Mn2Fe3Pd3Ni2 (P4mm) by HSEsol (remark: not the ground state) -> electronic density of states near the Fermi level (within about 0.2 eV) 0.348 states/eV per atom, spin polarisation of the electronic states near the Fermi level -41.05 %, highest spin moment of any atom 4.308 μB
Pd7Cu4Ga (10-10) surface (P-3m1), 3.7 Å slab by HSE06 -> electronic density of states near the Fermi level (within about 0.2 eV) 0.311 states/eV per atom
ScNiAl4 (P21/m), (110) surface, 7.6 Å film by BEEF-vdW -> electronic density of states near the Fermi level (within about 0.2 eV) 0.586 states/eV per atom
InGa4Bi (11-20) surface (P6/mmm), 7.1 Å slab by PBEsol+D3 (remark: doubtful) -> electronic density of states near the Fermi level (within about 0.2 eV) 0.415 states/eV per atom
BaCuSn (C2/m) by optPBE-vdW -> electronic density of states near the Fermi level (within about 0.2 eV) 0.635 states/eV per atom
LaIr2Ga2 (P4/nmm) by PBEsol -> electronic density of states near the Fermi level (within about 0.2 eV) 0.471 states/eV per atom
Nb (Fd-3m), (111) surface, 11.0 Å film by WC -> electronic density of states near the Fermi level (within about 0.2 eV) 0.882 states/eV per atom
ZrTaSnSe6 (Cm), free-standing 2D crystal, 1L by r2SCAN -> electronic density of states near the Fermi level (within about 0.2 eV) 0.245 states/eV per atom
SrAuBi2 (100) surface (P4/nmm), 9.5 Å slab by PBEsol -> electronic density of states near the Fermi level (within about 0.2 eV) 0.491 states/eV per atom
TiWCu (100) surface (P4/nmm), 6.3 Å slab by r2SCAN -> electronic density of states near the Fermi level (within about 0.2 eV) 0.914 states/eV per atom
Mn4NiAuN2 (P-6m2), (11-20) surface, 7.0 Å film by HSE06 -> electronic density of states near the Fermi level (within about 0.2 eV) 0.260 states/eV per atom, spin polarisation of the electronic states near the Fermi level 0.67 %, highest spin moment of any atom 3.668 μB
Fe3Ir (R-3m) by r2SCAN -> electronic density of states near the Fermi level (within about 0.2 eV) 0.422 states/eV per atom, mean Fermi velocity ⟨v_F⟩ 5.103 10⁵ m/s, spin polarisation of the electronic states near the Fermi level -23.82 %, highest spin moment of any atom 2.888 μB
MoIr8, (100) surface slab, film thickness ~8 Å, {110}-oriented with respect to the parent cubic axes by r2SCAN -> electronic density of states near the Fermi level (within about 0.2 eV) 0.940 states/eV per atom
CuSn2 (111) surface (Fm-3m), 11.1 Å slab by LDA (remark: doubtful) -> electronic density of states near the Fermi level (within about 0.2 eV) 0.492 states/eV per atom
CoRuP2 (P21/m) by PBEsol -> electronic density of states near the Fermi level (within about 0.2 eV) 0.410 states/eV per atom, G_H 105.2 GPa, Young's modulus (Voigt–Reuss–Hill average) 273.2 GPa, Voigt-Reuss-Hill Poisson ratio ν_VRH 0.298, polycrystalline P-wave velocity 6.991 km s⁻¹, transverse elastic wave velocity in the polycrystal 3.747 km s⁻¹
VWSn (101) surface (I4/mmm), 12.5 Å slab by vdW-DF3-opt1 -> electronic density of states near the Fermi level (within about 0.2 eV) 0.987 states/eV per atom
SrMgPtGa2 (Imm2) by r2SCAN -> electronic density of states near the Fermi level (within about 0.2 eV) 0.509 states/eV per atom
Nb2GaN (P63/mmc), (11-20) surface, 7.8 Å film by PBEsol -> electronic density of states near the Fermi level (within about 0.2 eV) 0.663 states/eV per atom
Co4PdNi (11-20) surface (P-6m2), 5.1 Å slab by WC -> electronic density of states near the Fermi level (within about 0.2 eV) 1.149 states/eV per atom, highest spin moment of any atom 1.940 μB
Sc2ZrCoCu2Al3 (010) surface (Amm2), 22.6 Å slab by LDA -> electronic density of states near the Fermi level (within about 0.2 eV) 0.952 states/eV per atom
CaAuBi2 (P4/nmm) by PBEsol -> electronic density of states near the Fermi level (within about 0.2 eV) 0.512 states/eV per atom, G_H 15.61 GPa, Young's modulus (Voigt–Reuss–Hill average) 42.78 GPa, C11 77.49 GPa, C12 40.94 GPa, C13 44.84 GPa
ScZrZn2 (010) surface (Cmcm), 9.3 Å slab by r2SCAN -> electronic density of states near the Fermi level (within about 0.2 eV) 0.973 states/eV per atom
CoFe (Cmme) by LDA -> electronic density of states near the Fermi level (within about 0.2 eV) 1.294 states/eV per atom, mean Fermi velocity ⟨v_F⟩ 2.514 10⁵ m/s, spin polarisation of the electronic states near the Fermi level -50.66 %, highest spin moment of any atom 2.320 μB [lab value: CoFe (Pm-3m): ordered moment 2.8 μB (for Fe, ordered alloy, approximate, neutron diffraction and magnetization)]
CaRhSb2 (100) surface (P4/nmm), 4.3 Å slab by r2SCAN (remark: doubtful) -> electronic density of states near the Fermi level (within about 0.2 eV) 0.850 states/eV per atom
TiRhCu (110) surface (I4mm), 11.1 Å slab by AM05 -> electronic density of states near the Fermi level (within about 0.2 eV) 0.775 states/eV per atom
ZrAuZn2 (110) surface (F-43m), 6.8 Å slab by r2SCAN -> electronic density of states near the Fermi level (within about 0.2 eV) 0.586 states/eV per atom
monoclinic 1T'-WTe2, free-standing 2D crystal, 2-layer slab by r2SCAN+rVV10 -> electronic density of states near the Fermi level (within about 0.2 eV) 0.147 states/eV per atom
HfNb3C2N2 (010) surface (Cm), 7.7 Å slab by HSE06 -> electronic density of states near the Fermi level (within about 0.2 eV) 0.308 states/eV per atom
Hf5N4 (R-3m) by rev-vdW-DF2 -> electronic density of states near the Fermi level (within about 0.2 eV) 0.472 states/eV per atom
Zr2NbIn, (110) surface slab, ca. 12 Å thick, outermost indium exchanged for tin by HSE06 -> electronic density of states near the Fermi level (within about 0.2 eV) 0.841 states/eV per atom
YTaAl (P4/nmm) by OFR2 -> electronic density of states near the Fermi level (within about 0.2 eV) 0.714 states/eV per atom
Ta2NbGa2 (P4/mbm) by r2SCAN+SOC -> electronic density of states near the Fermi level (within about 0.2 eV) 0.328 states/eV per atom